DFT results

TlFe3(SO4)2(OH)6 in R-3m
functional: r2SCAN+U and HSE06
highest longitudinal-optic (LO) polar mode frequency: 3635 cm-1

MnSbS2Br in C2/m, No. 12
functional: r2SCAN+rVV10 and PBEsol+U
highest longitudinal-optic (LO) polar mode frequency: 335 cm-1

CaBi2SnO6 in R3, No. 146
functional: r²SCAN
highest longitudinal-optic (LO) polar mode frequency: 622 cm-1

ordered MoSe1.5S0.5 in P-6m2, No. 187
functional: r2SCAN and r2SCAN+rVV10
highest longitudinal-optic (LO) polar mode frequency: 455 cm-1

Ag2ZnNiF6 in P-1
functional: r2SCAN+U and HSE06
highest longitudinal-optic (LO) polar mode frequency: 503 cm-1

MgNi2TeO6 in P21/c, No. 14
functional: r2SCAN+U and HSE06
highest longitudinal-optic (LO) polar mode frequency: 809 cm-1

Cs3CdBr5 in I4/mcm, No. 140
functional: r2SCAN and r2SCAN+rVV10
highest longitudinal-optic (LO) polar mode frequency: 206 cm-1

GeO2 in Ama2, No. 40
functional: r²SCAN
highest longitudinal-optic (LO) polar mode frequency: 968 cm-1

CsCoCl3·2H2O in Pcca, No. 54
functional: r2SCAN+U and HSE06
highest longitudinal-optic (LO) polar mode frequency: 3549 cm-1

Mg3BN3 in P63/mmc
functional: r²SCAN
highest longitudinal-optic (LO) polar mode frequency: 1848 cm-1

BaSc2O(BO3)2 in R32, No. 155
functional: r²SCAN
highest longitudinal-optic (LO) polar mode frequency: 1357 cm-1

Zn4MnSe4S in Imm2, No. 44
functional: r2SCAN and PBEsol+U
highest longitudinal-optic (LO) polar mode frequency: 313 cm-1

RbAuO2 in Cmcm, No. 63
functional: r²SCAN
highest longitudinal-optic (LO) polar mode frequency: 673 cm-1

Sr2ZnAsP in Cmc21, No. 36
functional: r2SCAN and r2SCAN+rVV10
highest longitudinal-optic (LO) polar mode frequency: 278 cm-1

TiVO3 in R3c, No. 161
functional: r2SCAN+U and HSE06
highest longitudinal-optic (LO) polar mode frequency: 677 cm-1

BaAgF4 in I4/mcm
functional: r2SCAN and HSE06
highest longitudinal-optic (LO) polar mode frequency: 483 cm-1

VTe in P4/nmm, No. 129
functional: r2SCAN+U+rVV10 and PBEsol+U
highest longitudinal-optic (LO) polar mode frequency: 260 cm-1

AlTa(PO4)2(SO4) in Cc, No. 9
functional: r²SCAN
highest longitudinal-optic (LO) polar mode frequency: 1362 cm-1

NaAlI4 in Pnma, No. 62
functional: r2SCAN and r2SCAN+rVV10
highest longitudinal-optic (LO) polar mode frequency: 367 cm-1

aluminate sodalite Sr4Al6O12S
functional: r²SCAN
highest longitudinal-optic (LO) polar mode frequency: 927 cm-1

SiPN3 in P21
functional: r²SCAN
highest longitudinal-optic (LO) polar mode frequency: 1485 cm-1

KSbO2 in C2/c, No. 15
functional: r²SCAN
highest longitudinal-optic (LO) polar mode frequency: 657 cm-1

HSO3F in P212121, No. 19
functional: r2SCAN and r2SCAN+rVV10
highest longitudinal-optic (LO) polar mode frequency: 3104 cm-1

Ca5VO6 in C2/m
functional: r2SCAN+U and HSE06
highest longitudinal-optic (LO) polar mode frequency: 583 cm-1

Nd3Sb5O12 in I-43m
functional: r²SCAN
highest longitudinal-optic (LO) polar mode frequency: 694 cm-1

Ba2CoO4 in Pnma, No. 62
functional: r2SCAN+U and PBEsol+U
highest longitudinal-optic (LO) polar mode frequency: 726 cm-1

BaLa2In2S7 in Pbam, No. 55
functional: r²SCAN
highest longitudinal-optic (LO) polar mode frequency: 341 cm-1

Bi4V2O11 in Cm, No. 8
functional: r²SCAN
highest longitudinal-optic (LO) polar mode frequency: 971 cm-1

Y2Zr2O7 in Fd-3m
functional: r²SCAN
highest longitudinal-optic (LO) polar mode frequency: 694 cm-1

grattarolaite (Fe3O3(PO4))
functional: r2SCAN+U and HSE06
highest longitudinal-optic (LO) polar mode frequency: 1158 cm-1

YAgSeS in P21, No. 4
functional: r²SCAN
highest longitudinal-optic (LO) polar mode frequency: 312 cm-1

BaGa4O7 in P63/m
functional: r²SCAN
highest longitudinal-optic (LO) polar mode frequency: 818 cm-1